Calculated properties

crystal & system & theory & remark & ground-state intrinsic atomic orbital charge q_IAO of Si [e] \\
\hline
Si(111)–SiO2 interface & Si atom (bonded to 3 Si at 2.31 Å; 0.0 Å from the defect's centre; 1.3 Å into the Si from the interface) at a Si dangling bond (backed by three Si, a centre of the Pb family) (charge +1; 1.3 Å into the Si from the interface) in a stack & HSE06 hybrid DFT & one small model of the interface & 0.27 \\
SiO2 on the polar faces of 4H-SiC & Si atom (bonded to 4 C at 1.81 to 1.94 Å; bonded to the added C; 3.3 Å into the 4H-SiC from the interface at the Si face (0001) of 4H-SiC) at interstitial C (charge 0; spin moment 2 μB; 4.2 Å into the 4H-SiC from the interface at the Si face (0001) of 4H-SiC) in a stack & HSE06 hybrid DFT & one small model of the interface & 1.10 \\
Si(001) channel with Al-doped HfO2/SiO2 as gate dielectric & Si atom (bonded to 3 Si at 2.35 to 2.39 Å; 0.0 Å from the defect's centre; 0.3 Å into the Si from the Si/SiO2 interface at the channel's upper face) at a Si dangling bond (backed by three Si) (charge -1; 0.3 Å into the Si from the Si/SiO2 interface at the channel's upper face) in a stack & HSE06 hybrid DFT & one small model of the interface & -0.33 \\